Simulation summary

According to HISS, hydrogen interstitial close to the amorphous La<sub>2</sub>O<sub>3</sub>/amorphous SiO<sub>2</sub> interface (4.2 Å inside a-SiO<sub>2</sub> from interface 1, coordinated by 1 O (q = +1) or 1 Si (q = -1)) (remark: one site in one model; shallow levels aren't counted; its depth differs with its charge) has a stable charge with the Fermi level at the VBM of amorphous La2O3 of 1 e and a stable charge with the Fermi level at the CBM of amorphous La2O3 of -1 e.